With DFT (PBEsol), we obtain for the (101) surface of Ru2IrCuAl2 [P4/mmm] (8.4 Å film) a work function of 4.34 eV.
With r2SCAN meta-GGA, we obtain for a neutral P-site vacancy (next to 2 B and 2 Ga) in GaB4P5 [Imm2] (30-atom cell) a mean outward shift of the defect site's first shell of neighbours of -0.100 Å and a largest shift of a host atom of 0.461 Å.
With r2SCAN meta-GGA, we obtain for In3Ga2As4Sb [Cm] a volume of 27.5 Å³ per atom.
With r2SCAN meta-GGA, we obtain for the (11-20) surface plane of Hf2PtNiSi2 [R3m] (10.4 Å film) an ionization energy of 4.11 eV.